At the DFT-r2SCAN level, CoNbAs (Pnma, orthorhombic) shows a mean atomic volume of 14 Å³ per atom.